Computed values

[r2SCAN] (NO2)BrF6 (C2/m): optical dielectric constant = 2.42
[r2SCAN] SrVO2N (P4mm): optical dielectric constant = 5.85, frequency of the softest optical mode at the Brillouin-zone center = 141 cm^-1, highest Γ-point phonon frequency including LO–TO splitting = 1056 cm^-1, lowest polar transverse optical phonon frequency ω_TO = 141 cm^-1, birefringence Δn at zero frequency = 5.94